PBEsol ΔSCF on r2SCAN+rVV10 geometries predicts that an F atom (in F3Si; bonded to Si, and to W of the surface; one of 2 alike) of reacted SiF4 (split into F3Si (on W) and F (on W)) on W(110) (clean surface) (adsorption density 0.88 nm⁻²) (remark: its lab check passed, but had no case like this; other products may be lower) has a core-level F 1s binding energy (from the Fermi level, calibrated to one measured line) of 685.78 eV.
scalar-relativistic r2SCAN gives an isolated neutral Sc–Ga atom pair (lowest electronic state found, unrestricted calculation) an expectation value of S² (1.1 Å apart) of 0.00, an expectation value of S² (1.2 Å apart) of 0.00, an expectation value of S² (1.3 Å apart) of 0.00, an expectation value of S² (1.4 Å apart) of 0.00, an expectation value of S² (1.5 Å apart) of 0.00 and an expectation value of S² (1.6 Å apart) of 0.00.
LDA predicts that perovskite SrTiO3 ((111) film clamped to the lattice of SrVO3, space group P-1, pseudocubic axes a ≤ b ≤ c) (remark: the same calculation in r2SCAN+rVV10 missed its lab check; r2SCAN+rVV10 missed a lab check of how strain shifts anatase's soft mode; omits the quantum motion that keeps real SrTiO3 non-polar) has a soft-mode frequency along a of 104 cm-1, a soft-mode frequency along b of 104 cm-1, a soft-mode frequency along c of 119 cm-1, a soft-mode share of the ionic permittivity along a of 0.57, a soft-mode share of the ionic permittivity along b of 0.60 and a soft-mode share of the ionic permittivity along c of 0.85.
PBEsol predicts that 1L-In2S3 (α-In2Se3 type) (at +2% biaxial strain, in a form with sixfold metals and the middle anion moved towards a lower metal, on the polar form's lattice) (remark: not checked against measurements) has an energy relative to the polar form of 28.05 meV per 5-atom cell.
TASK on r2SCAN geometries gives SiC (polytype 3C, space group F-43m, dopant N, C-site dopant occupancy 3.12%, concentration 1.5×10²¹ cm⁻³) (neutral dopants in a periodic supercell, undoped r2SCAN lattice parameters, without SOC) (remark: not checked against measurements) a shift of the valence band edge on doping (aligned at the host's cores) of -0.083 eV, a spectral weight kept by the valence band edge of 98 %, a share of the valence band edge on N of 1.1 %, a shift of the conduction band edge on doping (aligned at the host's cores) of -0.095 eV, a spectral weight kept by the conduction band edge of 99 % and a share of the conduction band edge on N of 1.3 %.
rev-vdW-DF2 gives Al(N(CH3)3) adsorbed on Rh(111) a shortest bond from adsorbate Al to surface Rh of 2.37 Å, a Al-N bond length within the adsorbate of 2.01 Å and a C-N bond length within the adsorbate of 1.49 Å.
HSE06 predicts that the (In_{Zn}–Va_{Zn}) defect complex in wurtzite ZnO [P63mc] (charge +1, spin 1, about Cs symmetry, nucleus: In with 4 O at 1.99 to 2.14 Å, part of the defect, 4.57 Å from the atom with the most spin) has a net spin on the atom (in its Voronoi cell) of -0.001 electrons.
PBEsol on rescaled r2SCAN geometries predicts that an unsupported (100) film with a thickness of 1.02 nm, made of cubic Al-Sc compound Al3Sc [Pm-3m] (5 atomic layers, Al-terminated on both sides, ordered Cl adlayer of 6 atoms/nm² on the top surface) (remark: not checked against measurements) has an adsorption energy per Cl atom (against ½ Cl2, negative if bound, without zero-point energy) of -2.32 eV.
LDA gives t-phase Hf0.5Zr0.5O2 (P42/nmc) with 3.12% Zn (cation-site basis) and 1.56% compensating O vacancies (O-site basis) (epitaxially strained to the (001) plane of the polar phase at +2% biaxial strain, in its own lowest-energy orientation, single Zr16Hf15ZnO63 SQS) (remark: the same calculation in r2SCAN+rVV10 missed its lab check; the tetragonal cell is distorted, and is tetragonal only on average; linear only in small fields; functionals disagree widely) a mean static permittivity (at fixed strain) of 45.7, a static permittivity normal to the film (at fixed strain, with its fourfold axis in the film's plane) of 51.1, a lowest principal static permittivity (at fixed strain) of 20.0, a middle principal static permittivity (at fixed strain) of 49.2 and a highest principal static permittivity (at fixed strain) of 68.0.
ωB97M-V//ωB97X-D3(BJ) predicts that gaseous SeH(OiPr) (name: hydrido(isopropoxo)selenium) (remark: not checked against measurements; the ion is at best metastable) has an adiabatic ionization energy of 8.40 eV.
rev-vdW-DF2//r2SCAN+rVV10 predicts that the reaction Al* + F* + HBr(g) → AlBr* + HF(g) at a top Al atom (originally bonded to 5 F) on α-AlF3(01-12) at its fivefold-coordinated site (surface unit cell of 1.92 nm²) (remark: not checked against measurements; a state may be metastable) has a reaction energy of the ligand's uptake of 1.02 eV.
PBEsol ΔSCF on r2SCAN+rVV10 geometries gives a Si atom (bonded to 2 H and 2 N, and to O of the surface) of intact adsorbed SiH2(NEt2)2 on bare α-Al2O3 (0001) substrate (adsorption density 0.73 nm⁻²) (remark: not checked against measurements; partly dissociated, with a bond stretched by over 18%) a core-level Si 2p3/2 binding-energy shift (relative to Si bonded to 2 H and 2 N in gaseous SiH2(NEt2)2) of 0.32 eV.